Calculated properties

PBEsol predicts that Pb₂Sn₄S₃Se₃ in P2/m has a formation enthalpy of -0.47 eV per atom.